First-principles data

At the r²SCAN+rVV10 level, N$_{2}$H$_{4}$ on Si-CH$_{3}$-terminated α-cristobalite SiO$_{2}$(101) (4.9 Si-CH$_{3}$ per nm²) (molecularly adsorbed at 0.61 per nm²) shows an adsorption-induced deformation energy of the surface of 0.04 eV, an adsorbate strain energy (distortion/interaction analysis) of 0.03 eV, an E$_{int}$ between the deformed adsorbate and surface of -0.48 eV, a ΔE$_{c}$,nl on adsorption (nonlocal dispersion term) of -0.19 eV, a ΔZPE_ads of 0.05 eV and a highest harmonic wavenumber of the adsorbate of 3532 1/cm.
At the r²SCAN+rVV10 level, the etch step *HfF5 + *O + HF(g) + H2O(g) → *HfF5-F + *O-H + H2O(g) (HF splitting its H-F bond over HfF5 and O, with H2O as the proton's relay) on fluorinated monoclinic HfO2(-111), with 18.3 F per nm² (1.31 nm² cell) (remark: not checked against measurements; a barrierless path may exist; a higher saddle may lie on the way; other bonds change too; the saddle covers only a later part of the step; the saddle may be that of another motion; the surface is metastable, as it has a lower form) shows an activation barrier relative to the initial state of 1.24 eV, an energy of the transition state relative to the isolated reactants of -0.80 eV and an effective activation energy E$_{a}$,eff (largest uphill climb from any state to a later one, desorption included) of 2.11 eV.
At the r²SCAN+rVV10//rev-vdW-DF2 level, the reaction OOH* → OH* + O* on Ru(0001) (remark: the same calculation in rev-vdW-DF2 missed its lab check; a bond is so stretched that an adsorbate may be little more than its pieces; the path may not begin at the reactant's pose; no saddle was found on the path) shows an E$_{max}$(proposed path) − E(adsorbed reactant) of 0.00 eV.
According to DFT (r2SCAN), an In atom (bonded to 5 O and 1 H; to 6 O without the defect; 2.13 Å from the defect) at an O vacancy holding one H (charge +1; as H on metal; the missing O was bonded to 2 In, 1 Ga and 1 Zn; nearest metals Ga at 1.7 Å, In at 2.4 Å, Zn at 2.6 Å, In at 2.8 Å and Zn at 3.2 Å) in a-InGaZnO$_{4}$ (remark: not checked against measurements; a learned potential made the glass; without the cell's charged background, about 0.2 eV higher per unit of positive charge; with the core hole its sign may differ) has an initial-state In 1s core-level binding energy shift relative to the In average in the defect-free film of 0.17 eV and an In 1s binding energy shift in the initial-state approximation, relative to the same atom without the defect of 0.32 eV.
At the ωB97M-V/SMD//B3LYP-D4 with 12 explicit outer waters plus a DLPNO-CCSD(T) correction found without them level, the complexation of aqueous [WO$_{2}$(OH)$_{2}$(H$_{2}$O)$_{2}$] by C$_{6}$H$_{6}$O to form [WO$_{2}$(C$_{6}$H$_{5}$O)(OH)(H$_{2}$O)$_{2}$] with loss of H$_{2}$O (ligand, in any protonation state: phenolate) (remark: not checked against measurements, and ωB97M-V/SMD's mean absolute error on binding constants is 1.8 log units) shows a log_10 K (25 °C) of 2.0.
At the HSE06 on r²SCAN geometries level, Te on Si's site at the Frank partial of interstitial type in Si (space group Fd-3m) (Burgers vector 1/3⟨111⟩, line along ⟨110⟩, fault plane (111), core structure: 5/7 ring, with every atom fourfold, one defect per 15.4 Å of line) (remark: the same calculation in r2SCAN missed its lab check) shows a binding energy to the dislocation (positive = attractive) for a mid-gap Fermi level, charge state +1 at the core and +2 in the bulk of 0.91 eV, a dislocation binding energy of the defect with charge +2, positive if attractive of 0.55 eV, a dislocation binding energy of the defect with charge +1, positive if attractive of 1.10 eV and a dislocation binding energy of the defect with charge 0, positive if attractive of 1.46 eV.
According to RPBE//rev-vdW-DF2, Al(CH$_{3}$)$_{2}$Cl$_{2}$* → Al(CH$_{3}$)Cl$_{2}$* + CH$_{3}$* on Al-terminated γ-TiAl(110) (remark: this method puts whole depositions too far uphill) has an energy change of the surface reaction, each species adsorbed on its own of -0.09 eV.
At the r²SCAN ΔSCF on r²SCAN+rVV10 geometries level, an O atom (in ClMoO2; bonded to Mo; accepting an H bond from O; one of 2 alike) of the adsorbed product of the step O-H* + MoO2Cl2 → O-MoO2Cl* + HCl on hydroxylated rutile SnO2(110), with 4.7 terminal OH and 4.7 bridging OH per nm² (coverage 0.78 per nm²) (remark: its lab check passed, but had no case like this; the product may have lower forms) shows an E$_{B}$(O 1s) (adsorbate-free surface E$_{vac}$ = 0, calibrated to one experimental line) of 535.97 eV, an O 1s BE shift from the substrate signal of -0.03 eV, an initial-state contribution to the O 1s core-level shift relative to the substrate peak of -0.13 eV and a final-state relaxation term in BE(O 1s) − BE(substrate O 1s) of 0.10 eV.
At the CCSD(T)//ωB97X-D3(BJ) level, the gas-phase dipolar dissociation e⁻ + GaH → Ga⁺ + H⁻ + e⁻ (remark: not checked against measurements) shows a 0 K thermochemical threshold energy of 8.06 eV.
According to r²SCAN+rVV10, the reaction O-H* + MoOCl4 → O-MoCl4(OH)* on TiN(111), with a full layer of O in the places of the next N, and H on one O in three (0.93 nm² cell) (remark: this method missed its lab check on barriers) has an apparent barrier (transition state vs. separated reactants) of -1.66 eV.
At the detailed balance with unit sticking on r²SCAN+rVV10//rev-vdW-DF2 level, BH2OH adsorbed on Mo(321) (remark: the same calculation in rev-vdW-DF2 missed its lab check on binding energies) shows a common logarithm of the desorption rate coefficient k$_{des}$ in s⁻¹ at 200 °C of -7.6, a common logarithm of the desorption rate coefficient k$_{des}$ in s⁻¹ at 300 °C of -3.2 and a common logarithm of the desorption rate coefficient k$_{des}$ in s⁻¹ at 400 °C of -0.2.
According to r²SCAN on HSE06 geometries, C in an interstitial position ($\mathrm{C_{i}}$) in cubic GaAs (charge +1, spin 1/2, about C2v symmetry, nucleus: As with 4 Ga at 2.43 to 2.46 Å, 5.55 Å from the atom with the most spin, mean of 4 alike) (remark: the isotropic part lacks core polarization; in a test radical the isotropic part was over 25% off the all-electron value) has a Fermi contact hyperfine constant of ⁷⁵As of 20.4 MHz and a ⁷⁵As anisotropic HFCC (A∥ − A$_{iso}$)/2 of 4.49 MHz.
According to DFT (r2SCAN), As on Al's site in α-Al2O3 (space group R-3c) (charge +2) has an As self-force constant along the softest principal axis of 37.0 eV/Å², an on-site IFC of As (intermediate axis) of 40.2 eV/Å² and an As self-force constant along the stiffest principal axis of 40.2 eV/Å².